Formula & Symmetry & Case & Functional & Remark & Result \\
\hline
GdPtSi & I4$_{1}$md & - & r2SCAN meta-GGA & - & N(E) within ~0.2 eV of E$_{F}$ 0.546 states/eV per atom; near-E$_{F}$ spin polarization 4.67 %; max. atomic spin moment m$_{s}$ 6.836 Bohr magnetons \\
Ag$_{3}$TeS$_{3}$ & P2$_{1}$/m & S-site P (site 3 of 3), 1 in 12 & BEEF-vdW & - & N(E) within ~0.4 eV of E$_{F}$ 0.208 states/eV per atom \\
rock salt InAs & Fm-3m & As-site Te, 1 in 16 & SCAN & doubtful: it includes the strain energy of another functional's geometry & ΔE$_{sub}$ -0.5 eV \\
YPdGe$_{2}$(001) surface & Cmcm & 4.3 Å film & mBEEF & - & N(E) within ~0.2 eV of E$_{F}$ 0.741 states/eV per atom \\
Sb2SeTe2 & C2/m & sheet, 2 layers & HSE06+D3 & - & cleavage energy 0.3 J/m^2 \\
Cu$_{3}$AgNb$_{4}$O$_{12}$ & P1 & - & HSE06 hybrid DFT & doubtful: it includes the strain energy of another functional's geometry & mixing energy relative to CuNbO$_{3}$ and AgNbO$_{3}$ in the P21/c structure 16.37 meV atom⁻¹ \\
Pb2CoTeO6 & C2/m & - & PBEsol+DMFT & - & highest long-lived on-site d-electron moment in the paramagnetic (PM) phase 2.874 Bohr magnetons; largest instantaneous d-shell moment m$_{inst}$ 2.899 Bohr magnetons \\
Au$_{3}$Ag$_{2}$In & Pmmn & - & GGA-PBEsol & - & softest optical mode frequency at q = 0 (negative if unstable) 42.50 cm-1 \\